DFT results

With hybrid DFT (HSE06), we obtain for rhombohedral PtBa$_3$ (R$\bar{3}$) a total magnetic moment per atom of 0.00 μ_B/atom.
With DFT (r2SCAN), we obtain for RhPd2Be3 (P4/mmm) a total magnetic moment per atom of 0.00 μ_B/atom.
Calculations on orthorhombic NaTaO$_3$ (sodium tantalum oxide) (Fddd) with DFT (r2SCAN) yield a total magnetic moment per atom of 0.00 μ_B/atom.
Calculations on orthorhombic CoLi$_2$Br$_4$ (Cmmm) with r2SCAN+U yield a total magnetic moment per atom of 0.00 μ_B/atom.
With DFT (r2SCAN), we obtain for orthorhombic SrSbF$_5$ (Pbcm) a total magnetic moment per atom of 0.00 μ_B/atom.
Calculations on monoclinic ordered Na$_{0.5}$Li$_{2.5}$BN$_2$ (P2$_1$) with DFT (r2SCAN) yield a total magnetic moment per atom of 0.00 μ_B/atom.
With r2SCAN+U, we obtain for Ba2NiO3 (Cmcm) a total magnetic moment per atom of 0.00 μ_B/atom.
Calculations on Ti(SeO3)2 (P21) with r2SCAN+rVV10 yield a total magnetic moment per atom of 0.00 μ_B/atom.
With DFT (r2SCAN), we obtain for Ir2TaSi (Pnma) a total magnetic moment per atom of 0.00 μ_B/atom.
With DFT (r2SCAN), we obtain for tetragonal Sn$_3$NaGe$_2$ (P$\bar{4}$2$_1$m) a total magnetic moment per atom of 0.00 μ_B/atom.
Calculations on tetragonal LiYF$_4$ (lithium yttrium fluoride) (P4/nbm) with r2SCAN0 yield a total magnetic moment per atom of 0.00 μ_B/atom.
With DFT (PBE), we obtain for trigonal Bi$_9$Cu$_2$Pr$_7$Ca$_2$ (P$\bar{3}$) (remark: 4f moments left out) a total magnetic moment per atom of 0.00 μ_B/atom.